Calculations on PmNaTe2 (R-3m, rhombohedral) with r²SCAN+rVV10 yield a distance between the nearest promethium and tellurium atoms of 3.15 angstrom and a distance between the nearest sodium and tellurium atoms of 3.23 angstrom.
With HSE06, we obtain for Fe12LaO19 (P6_3/mmc, hexagonal) a calculated lowest direct bandgap of 1.16 eV.
Calculations on PtRh6Mo (P4/mmm, tetragonal) with r2SCAN yield a ρλ figure of merit along the worst transport axis of 7.76 ×10⁻¹⁶ Ω m².
Calculations on PbCsI2Cl (P4/mmm, tetragonal) with r²SCAN+rVV10 yield an absolute value of the nuclear quadrupole coupling constant of chlorine of 18.9 MHz and a position of the highest-frequency peak in the chlorine NQR spectrum of 9.47 MHz.